Calculated properties

formula  symmetry  method  remark  highest-frequency Γ mode without LO–TO splitting [1/cm]
Cu1 Mg1 Pt1 Sc1  F-43m  r2SCAN  without LO-TO splitting  286
Bi1 Cd1 Na1  F-43m  SOGGA  without LO-TO splitting  165